Task: estimate the MACE-MPA-0 (machine-learned potential) result for monoclinic ordered K2PdTe1.5Se0.5 (#8).
Answer: average volume per atom 33.4 Å³/atom

Q: What does r²SCAN give for trigonal Bi2La3S (#164)?
A: The DOS within ~0.4 eV of EF is 0.355 states/eV per atom.

Q: What does LDA give for the (110) surface of TiNbVIr (F-43m) (13.1 Å film)?
A: The DOS within ~0.2 eV of EF is 0.886 states/eV per atom.

Task: estimate the GGA-PBEsol result for hexagonal ordered Hf0.25Zr0.75N (#187).
Answer: DOS within ~0.4 eV of EF 0.262 states/eV per atom

Q: What does HSE give for a neutral Ga antisite on the Ba site in hexagonal GaBa (#194) (24-atom cell) (remark: doubtful)?
A: The DOS within ~0.4 eV of EF is 0.603 states/eV per atom.

Task: estimate the r²SCAN result for trigonal In2AgSc3 (#164).
Answer: DOS within ~0.4 eV of EF 0.739 states/eV per atom

Task: estimate the BEEF-vdW result for the (110) surface of SrAuBi (F-43m) (5.0 Å film).
Answer: ionization potential 3.08 eV

Q: What does BEEF-vdW give for a neutral Zn vacancy defect (site 2 of 3) in orthorhombic Zn5Pd6Mg (#65) (36-atom cell, from the pure elements) (remark: doubtful: it includes the strain energy of another functional's geometry)?
A: The energy of formation is 1.28 eV.

Task: estimate the optB86b-vdW result for the (11-20) surface of hexagonal NiRu3 (#187) (8.0 Å film).
Answer: WF 4.68 eV

Task: estimate the HSE result for a thin (10-10)-oriented layer of SnAgLu (about 8 Å thick, with Cu for the outermost Ag).
Answer: DOS within ~0.2 eV of EF 0.371 states/eV per atom

Q: What does vdW-DF-cx give for a thin (100)-oriented layer of Nb2HfSi2 (about 10 Å thick (on the ordered crystal's own axes))?
A: The DOS within ~0.2 eV of EF is 0.774 states/eV per atom.

Q: What does WC+SOC give for L12 Co3V?
A: The DOS within ~0.4 eV of EF is 1.003 states/eV per atom.

Q: What does optPBE-vdW give for orthorhombic CrIrSc2O8 (#65)?
A: The formation energy per atom is -2.33 eV per atom.

Task: estimate the r2SCAN+D3(BJ) result for a neutral Si vacancy defect in rhombohedral Y2MgSiO6 (#148) (40-atom cell, from the pure elements).
Answer: energy of formation 15.28 eV

Q: What does MS0 give for the (110) surface of tetragonal CuNi2W (#123) (5.6 Å film) (remark: doubtful: it includes the strain energy of another functional's geometry)?
A: The E_surf is 2.70 J/m2.

Task: estimate the HSE result for tetragonal NbKCsFrO4 (#82).
Answer: density 4.688 g/cm^3, average distance from each atom to its closest neighbor 2.286 Å, a-axis length 6.845 Å, lattice parameter c 8.346 Å, K–neighbour distance averaged over the 4 closest atoms 2.634 Å and Cs–neighbour distance averaged over the 4 closest atoms 2.939 Å